wz-Al0.67Sc0.33N with a cation-site In concentration of 2.08%, cell relaxed to zero stress, single Al31Sc16InN48 SQS, all units switched together via the layered hexagonal phase | DFT (PBEsol) (remark: not checked against measurements) | barrier height for polarization switching: 58.2 meV per formula unit | total energy change on polarization reversal with the dopant configuration frozen: 5.2 meV per formula unit | ferroelectric polarization Ps along c, half of the total reversal 2P_s: 109.1 μC cm⁻²
the reaction Mo(N(CH3)2)2* + O* → Mo(CH3NCH2)(N(CH3)2)* + OH* on Mo(321) | harmonic transition-state theory on r²SCAN+rVV10//rev-vdW-DF2 (remark: the same calculation in rev-vdW-DF2 missed its lab check on barriers) | log10 of the forward rate coefficient in s⁻¹ per surface site at 200 °C, for unit coverages of the reactants: 0.8 | log10 of the forward rate coefficient in s⁻¹ per surface site at 300 °C, for unit coverages of the reactants: 2.8 | log10 of the forward rate coefficient in s⁻¹ per surface site at 400 °C, for unit coverages of the reactants: 4.3 | 300 °C reverse rate constant per site at unit coverages, log10(k/s⁻¹): 1.6
the gas-phase reaction MoH2Cp2 + Si(NH2)4 → MoH2(NHSi(NH2)3)Cp + CpH, second reactant: a molecular model of an amino group; surface modeled: silicon nitride | transition-state theory with Eckart tunneling on ωB97M-V//ωB97X-D3(BJ) (remark: not checked against measurements; another of the model's groups binds in the highest saddle, which may lie too low) | common logarithm of the limiting high-pressure reaction probability per collision at 100 °C: -29.7 | common logarithm of the limiting high-pressure reaction probability per collision at 200 °C: -24.8 | common logarithm of the limiting high-pressure reaction probability per collision at 300 °C: -21.6 | common logarithm of the limiting high-pressure reaction probability per collision at 400 °C: -19.2
the gas-phase dissociation GeF4(NCMe)⁻ (in loosely held pieces) → GeF4⁻ + MeCN, NCMe: acetonitrile | ωB97M-V//ωB97X-D3(BJ) (remark: not checked against measurements) | dissociation energy D_0: 0.57 eV
gas-phase dissociative ionization e⁻ + SiMe2(NEtMe) → SiMe(NEtMe) + CH3⁺ + 2 e⁻ | ωB97M-V//ωB97X-D3(BJ) (remark: not checked against measurements) | thermochemical threshold at 0 K: 11.69 eV
In2O3 (amorphous), O atom (neighbours In at 2.13 Å (which has 5 O), In at 2.24 Å (5 O), In at 2.29 Å (5 O), In at 2.52 Å (6 O); 2.71 Å from the defect) at an O vacancy (charge +2; the missing O was bonded to 3 In; nearest metals In at 2.2 Å, In at 2.4 Å, In at 2.6 Å, In at 3.2 Å and In at 3.6 Å), spectrum broadened by 1 eV, photon energies calibrated using the experimental ZnO peak | r²SCAN with half a core hole (remark: such values missed their lab check; a learned potential made the glass) | onset energy of the oxygen K-edge NEXAFS spectrum at the 0.25 Mb level: 530.87 eV | centroid energy of the O K-edge absorption spectrum between 528 and 548 eV: 537.85 eV | photon energy of the 1st of 5 absorption maxima at the oxygen K edge: 532.6 eV | hν at the 2nd of 5 O K-edge absorption maxima: 535.6 eV | energy of the 3rd of 5 peaks in the O K-edge XAS spectrum: 537.8 eV | X-ray absorption peak energy Ep (O K edge, 4th of 5 peaks): 544.3 eV
free-standing ZrO2 slab (parent phase: polar orthorhombic Pca21, orientation: (111), cation layers: 5), polar c direction, ε∥ = -1.5% (biaxial), each 44 Å² cell carrying 1 extra OH⁻ on its positive surface and 1 extra H⁺ on its negative surface | r²SCAN+rVV10 (remark: not checked against measurements; sensitive to the arrangement of H; the k-mesh can miss a band edge) | EA (bulk band edge, positive polar face): 2.38 eV | bulk-referenced electron affinity (negative polarization face): 2.16 eV
surface reaction CHCHCHC(C)C_ads → CHCHCH_ads + CCC_ads at the Ni/Si-terminated (111) surface of NiSi | r²SCAN+rVV10//rev-vdW-DF2 (remark: not checked against measurements) | energy change of the surface reaction, each species adsorbed on its own: -0.75 eV
rutile tin dioxide, Cu_i, chemical potentials referenced to the elemental phases | r²SCAN with HSE06 band edges (remark: a lower state may be missing; not checked against measurements) | formation energy for EF in the middle of the band gap: 0.44 eV | equilibrium charge state for a mid-gap Fermi level: 2 e
Si(OEt)4 adsorbed on Si(100)-(2×1), with one OH and one H on each dimer, and every OH on the same side of the row, non-dissociative adsorption, θ = 0.85 nm⁻² | rev-vdW-DF2//r²SCAN+rVV10 (remark: not checked against measurements) | adsorption energy E_ads (negative = exothermic): -0.92 eV
SiI3 adsorbed on Si-terminated tetragonal MoSi2(112) | rev-vdW-DF2 (remark: this method missed its lab check) | formation energy referenced to gas-phase HI, SiH4 and H2: -3.58 eV
bare Ru(0001), surface Ru atom (bonded to 9 Ru, and to 2 C of the adsorbate; level with the adsorbate-free surface's top heavy atom; one of 2 alike) beside intact adsorbed Ru(EtCp)2, coverage 0.99 per nm² | PBEsol ΔSCF on r²SCAN+rVV10 geometries (remark: its lab check passed, but had no case like this; at best metastable, as a reacted form is lower) | Fermi-referenced Ru 3d5/2 XPS binding energy calibrated to a single measured peak: 279.75 eV | Ru 3d5/2 CLS relative to the substrate component: -0.25 eV
the reaction Ni(dmap)* → Ni(CH3N(CH3)CH2C(CH3)O)* + H* on Al/Ni-terminated NiAl(110), dmap: 1-dimethylamino-2-propoxide | r²SCAN+rVV10//rev-vdW-DF2 (remark: the same calculation in rev-vdW-DF2 missed its lab check; the barrier may be too low, as DFT didn't follow the whole path) | barrier height from the adsorbed reactant to the transition state: 1.10 eV
amorphous phase of As2Se3, reaction As-As + H2O → As-OH + H-As of one molecule with one As-As bond, at one 2.57 Å bond picked for a low transition state and for a low product, with the attacked As bonded to 2 Se and 1 As, and the leaving As to 2 Se and 1 As at angles of 97° and 98° to the bond | PBE0-D3(BJ) on r²SCAN+rVV10 geometries (remark: not checked against measurements; a learned potential made the glass) | reactant complex energy with respect to the isolated molecule and the empty glass: -0.33 eV
the gas-phase reaction ScCp3 → ScCp2 + Cp | PBE0-D3(BJ) (remark: not checked against measurements) | DH_298 (bond dissociation enthalpy): 288.8 kJ/mol | reaction entropy at a temperature of 298 K and a pressure of 1 bar: 233 J/(mol K)
gas-phase reaction BiHMe2 → BiMe2 + H | a collision-limit estimate on CCSD(T)//PBE0-D3(BJ) (remark: not checked against measurements) | log10(k∞,max/s⁻¹) at 200 °C: -11.0 | log10(k∞,max/s⁻¹) at 300 °C: -6.3 | log10(k∞,max/s⁻¹) at 400 °C: -2.9